interstitial H in a non-crystalline In-Ga-Zn mixed oxide (In:Ga:Zn = 1:2:1 by moles of metal), mean over samples, EF = Ec, versus ½H2
functional: DD-PBE0
remark: a learned potential made the glass; the activation energy is too high, to judge by measurements
lowest formation energy plus long-range migration barrier (charge +1): 0.86 eV

H interstitial in an amorphous In-Ge mixed oxide (In:Ge = 5:1 by moles of metal), simulation cell of 155 atoms, sample ID 3, Fermi level at the conduction band bottom, energies vs. ½H2
functional: DFT-r2SCAN
remark: a learned potential made the glass; the activation energy is too high, to judge by measurements on In-Ga-Zn oxides
lowest formation energy plus long-range migration barrier (charge +1): -0.18 eV

interstitial H in a non-crystalline In-W-Zn mixed oxide (In:W:Zn = 3:1:2 by moles of metal), simulation cell of 155 atoms, sample ID 5, Fermi level at the conduction band bottom, energies vs. ½H2
functional: DFT-r2SCAN
remark: a learned potential made the glass; the activation energy is too high, to judge by measurements on In-Ga-Zn oxides
lowest formation energy plus long-range migration barrier (charge +1): 0.48 eV

H interstitial in an amorphous In-W mixed oxide (In:W = 5:1 by moles of metal), simulation cell of 165 atoms, sample ID 3, Fermi level at the conduction band bottom, energies vs. ½H2
functional: HSE06 (relaxed in HSE06)
remark: a learned potential made the glass; the activation energy is too high, to judge by measurements on In-Ga-Zn oxides
lowest formation energy plus long-range migration barrier (charge +1): 0.51 eV

interstitial H in amorphous In-W oxide (In:W = 14:1), 156-atom sample no. 2, Fermi level at the conduction band minimum, against ½H2
functional: HISS
remark: a learned potential made the glass; the activation energy is too high, to judge by measurements on In-Ga-Zn oxides
lowest formation energy plus long-range migration barrier (charge +1): 0.34 eV

H interstitial in an amorphous In-Zn mixed oxide (In:Zn = 1:2 by moles of metal), mean over samples, EF = Ec, versus ½H2
functional: DFT-r2SCAN
remark: a learned potential made the glass; the activation energy is too high, to judge by measurements
lowest formation energy plus long-range migration barrier (charge +1): -0.22 eV

H interstitial defect in amorphous InGaZnO4, cooling rate = 270 K/ps, simulation cell of 168 atoms, sample ID 5, Fermi level at the conduction band bottom, energies vs. ½H2
functional: DFT-HSE06
remark: a learned potential made the glass; the activation energy is too high, to judge by measurements
lowest formation energy plus long-range migration barrier (charge +1): -0.03 eV

interstitial H in a non-crystalline In-Ga-Sn mixed oxide (In:Ga:Sn = 4:1:1 by moles of metal), simulation cell of 155 atoms, sample ID 5, Fermi level at the conduction band bottom, energies vs. ½H2
functional: DFT-HSE06
remark: a learned potential made the glass; the activation energy is too high, to judge by measurements on In-Ga-Zn oxides
lowest formation energy plus long-range migration barrier (charge +1): -0.19 eV

interstitial H in a non-crystalline In-Si-Zn mixed oxide (In:Si:Zn = 3:1:2 by moles of metal), simulation cell of 145 atoms, sample ID 2, Fermi level at the conduction band bottom, energies vs. ½H2
functional: DFT-r2SCAN
remark: a learned potential made the glass; the activation energy is too high, to judge by measurements on In-Ga-Zn oxides
lowest formation energy plus long-range migration barrier (charge +1): 0.15 eV

interstitial H in amorphous In2O3, 180-atom sample no. 2, Fermi level at the conduction band minimum, against ½H2
functional: DD-PBE0
remark: a learned potential made the glass; the activation energy is too high, to judge by measurements
lowest formation energy plus long-range migration barrier (charge +1): -0.24 eV

interstitial H in a non-crystalline In-Ga-Zn mixed oxide (In:Ga:Zn = 1:1:4 by moles of metal), simulation cell of 156 atoms, sample ID 1, Fermi level at the conduction band bottom, energies vs. ½H2
functional: HSE06 (relaxed in HSE06)
remark: a learned potential made the glass; the activation energy is too high, to judge by measurements
lowest formation energy plus long-range migration barrier (charge +1): 0.26 eV

H interstitial in an amorphous In-Si mixed oxide (In:Si = 5:1 by moles of metal), simulation cell of 155 atoms, sample ID 5, Fermi level at the conduction band bottom, energies vs. ½H2
functional: DFT-r2SCAN
remark: a learned potential made the glass; the activation energy is too high, to judge by measurements on In-Ga-Zn oxides
lowest formation energy plus long-range migration barrier (charge +1): -0.11 eV